Calculated properties

Compound  Case  Method  Remark  Result
Si3N4 on the polar faces of GaN  N dangling bond (backed by two Si and one Ga) (charge 0; spin moment 1 μB; 1.1 Å into the amorphous Si3N4 from the interface at the Ga face (0001) of GaN; nearest its centre are N at 0.0 Å, Si at 1.8 Å and Si at 1.8 Å) in a stack  PBEsol on HSE06 geometries  atoms' shifts narrowly missed their lab check; one small model of the interface  change in initial-state N 1s binding energy caused by the defect at one atom 0.0 Å from its centre 0.14 eV; average initial-state Si 2p BE shift due to the defect for 2 atoms 1.8 Å from its center -0.12 eV; change in initial-state Ga 2p binding energy caused by the defect at one atom 2.0 Å from its centre -0.09 eV; change in initial-state N 1s binding energy caused by the defect at one atom 2.5 Å from its centre 0.32 eV; change in initial-state N 1s binding energy caused by the defect at one atom 2.6 Å from its centre 0.18 eV; change in initial-state N 1s binding energy caused by the defect at one atom 2.7 Å from its centre 0.08 eV
Si2N2O-on-silicon system with (001) substrate orientation  N vacancy (charge +1; 2.7 Å into the amorphous Si2N2O from the interface; nearest its centre are O at 0.7 Å, Si at 1.9 Å and Si at 1.9 Å) in a stack  PBEsol on HSE06 geometries  atoms' shifts narrowly missed their lab check; one small model of the interface; atoms move off their sites  change in initial-state N 1s binding energy caused by the defect at one atom 2.8 Å from its centre 0.71 eV; average initial-state N 1s BE shift due to the defect for 2 atoms 2.9 Å from its center 0.61 eV; change in initial-state N 1s binding energy caused by the defect at one atom 3.1 Å from its centre 0.41 eV; change in initial-state O 1s binding energy caused by the defect at one atom 3.1 Å from its centre 0.01 eV; change in initial-state O 1s binding energy caused by the defect at one atom 3.2 Å from its centre 0.29 eV; change in initial-state Si 2p binding energy caused by the defect at one atom 3.2 Å from its centre -0.24 eV
GaN with SiO2 films on its polar faces  interstitial H (charge +1; 0.1 Å into the amorphous SiO2 from the interface at the N face (000-1) of GaN; nearest its centre are H at 0.0 Å, N at 1.0 Å and O at 2.3 Å) in a stack  PBEsol on HSE06 geometries  atoms' shifts narrowly missed their lab check; one small model of the interface  change in initial-state N 1s binding energy caused by the defect at one atom 1.0 Å from its centre 0.08 eV; change in initial-state O 1s binding energy caused by the defect at one atom 2.3 Å from its centre 0.00 eV; change in initial-state O 1s binding energy caused by the defect at one atom 2.4 Å from its centre 1.13 eV; average initial-state Ga 2p BE shift due to the defect for 2 atoms 2.4 Å from its center 0.11 eV; change in initial-state Ga 2p binding energy caused by the defect at one atom 2.5 Å from its centre 0.25 eV; change in initial-state Si 2p binding energy caused by the defect at one atom 2.7 Å from its centre 0.98 eV
Al2O3/GaN(0001)  interstitial H (charge -1; 0.1 Å into the amorphous Al2O3 from the interface at the Ga face (0001) of GaN; nearest its centre are H at 0.0 Å, Ga at 1.8 Å and Ga at 2.0 Å) in a stack  PBEsol on HSE06 geometries  atoms' shifts narrowly missed their lab check; one small model of the interface; the glass has partly ordered  defect-induced initial-state N 1s binding-energy shift for one atom 2.5 Å from the defect center (higher-valued of 2 site types at that distance) -0.73 eV; change in initial-state O 1s binding energy caused by the defect at one atom 2.5 Å from its centre -0.51 eV; change in initial-state N 1s binding energy caused by the defect at one atom 2.6 Å from its centre -0.58 eV; change in initial-state O 1s binding energy caused by the defect at one atom 3.1 Å from its centre -0.28 eV; initial-state Al 2p core-level shift (CLS) in binding energy due to the defect for a single atom at 3.3 Å from its centre (lower in value of 2 inequivalent sites there) -0.46 eV; defect-induced initial-state Al 2p binding-energy shift for one atom 3.3 Å from the defect center (higher-valued of 2 site types at that distance) -0.32 eV
Al2O3/Al0.25Ga0.75N(0001)  N dangling bond (backed by three Al) (charge 0; spin moment 1 μB; 1.3 Å into the Al0.25Ga0.75N from the interface at the N face (000-1) of Al0.25Ga0.75N; nearest its centre are N at 0.0 Å, Al at 1.9 Å and Al at 1.9 Å) in a stack  PBEsol on HSE06 geometries  atoms' shifts narrowly missed their lab check; one small model of the interface; the glass has partly ordered  average initial-state N 1s BE shift due to the defect for 5 atoms 3.2 Å from its center -0.02 eV; change in initial-state O 1s binding energy caused by the defect at one atom 3.3 Å from its centre -0.11 eV; change in initial-state O 1s binding energy caused by the defect at one atom 3.4 Å from its centre -0.11 eV; change in initial-state Ga 2p binding energy caused by the defect at one atom 3.6 Å from its centre -0.01 eV
Al0.25Ga0.75N with Si3N4 films on its polar faces  interstitial H (charge -1; 2.6 Å into the Al0.25Ga0.75N from the interface at the metal face (0001) of Al0.25Ga0.75N; nearest its centre are H at 0.0 Å, Al at 1.8 Å and Al at 1.8 Å) in a stack  PBEsol on HSE06 geometries  atoms' shifts narrowly missed their lab check; one small model of the interface  change in initial-state N 1s binding energy caused by the defect at one atom 2.4 Å from its centre -0.65 eV; average initial-state Ga 2p BE shift due to the defect for 3 atoms 2.6 Å from its center -0.35 eV; average initial-state Ga 2p BE shift due to the defect for 4 atoms 3.7 Å from its center -0.45 eV